We ran DFT (PBEsol) on ScNi₄As₂ (space group P4₂/mnm) and found that its density of electronic states g(E) within roughly 0.4 eV on either side of the Fermi level is 0.728 states/eV per atom.
When Ta4SeS11 (space group Pm) (+2% biaxial strain in the (010) plane, other dimensions held) is calculated with SG4, the density of electronic states g(E) within roughly 0.4 eV on either side of the Fermi level is 0.208 states/eV per atom.
When RbV₂S₂O (space group P4/mmm) (same cell size and shape as CsV₂S₂O) is calculated with HSE06 hybrid DFT, the density of electronic states g(E) within roughly 0.4 eV on either side of the Fermi level is 0.150 states/eV per atom and the maximum local spin moment is 1.857 μB.
We ran MVS on ZrSn2Te6 (space group P-31c) and found that its density of electronic states g(E) within roughly 0.4 eV on either side of the Fermi level is 0.426 states/eV per atom.
When InB₆As₃Sb₄ (space group R3m) is calculated with r2SCAN meta-GGA, the density of electronic states g(E) within roughly 0.4 eV on either side of the Fermi level is 0.147 states/eV per atom.
We ran BEEF-vdW on Sr₂CaLaNi₈ (space group R3m) (P = 12 GPa) and found that its density of electronic states g(E) within roughly 0.4 eV on either side of the Fermi level is 0.651 states/eV per atom.
We ran r2SCAN+D3(BJ) on Ni₃GeSe₂ (space group P6₃/mmc) (same cell size and shape as Ni₃GeTe₂) and found that its density of electronic states g(E) within roughly 0.4 eV on either side of the Fermi level is 0.694 states/eV per atom.
When MnRhPt₆ (space group I4/mmm) is calculated with DFT (PBEsol), the density of electronic states g(E) within roughly 0.4 eV on either side of the Fermi level is 1.155 states/eV per atom and the maximum local spin moment is 3.881 μB.
We ran DFT-LDA on Sr₃Zn₆Sn₃PbGe₂ (space group Fmm2) (same cell size and shape as Sr₃Zn₆Ga₃PbGe₂) and found that its density of electronic states g(E) within roughly 0.4 eV on either side of the Fermi level is 0.303 states/eV per atom.
We ran r2SCAN-L on Co2Ni3PtSn6 (space group Pm) and found that its density of electronic states g(E) within roughly 0.4 eV on either side of the Fermi level is 0.424 states/eV per atom.
We ran DFT (PBEsol) on Zr₈NiRuGa₂ (space group P422) (remark: doubtful: the average over energy may be far from the value at the Fermi level itself, and can even change the other way) and found that its density of electronic states g(E) within roughly 0.4 eV on either side of the Fermi level is 1.199 states/eV per atom.
We ran r2SCAN meta-GGA on VCuTe₂ (space group P2₁/m) (AFM ↑↓↑↓) and found that its density of electronic states g(E) within roughly 0.4 eV on either side of the Fermi level is 0.616 states/eV per atom, its maximum local spin moment is 1.998 μB and its energy with respect to the calculation started from parallel spins is 178.9 meV per V atom.
When BaSrCo₄P₈ (space group P4/mmm) (+2% (001) biaxial strain) is calculated with r2SCAN meta-GGA, the density of electronic states g(E) within roughly 0.4 eV on either side of the Fermi level is 0.530 states/eV per atom and the half-trace of the in-plane stress tensor (compression negative) is 4.154 GPa.
We ran WC on CaCu4SbAs (space group Cmmm) (at 3 GPa) and found that its density of electronic states g(E) within roughly 0.4 eV on either side of the Fermi level is 0.237 states/eV per atom.
When Pd₄In₃ (space group R3̄) is calculated with r2SCAN meta-GGA, the density of electronic states g(E) within roughly 0.4 eV on either side of the Fermi level is 0.345 states/eV per atom.
When CaCu₄P₂ (space group P4₂/mnm) is calculated with TPSS, the density of electronic states g(E) within roughly 0.4 eV on either side of the Fermi level is 0.202 states/eV per atom.